compound & space group & case & theory & DOS near EF (about ±0.4 eV) [states/eV per atom] \\
\hline
Mo2 Ta3 & R-3m, #166 & neutral tantalum vacancy defect (next to 6 Mo and 8 Ta), calculated in a cell of 35 atoms & HSE03 & 0.737 \\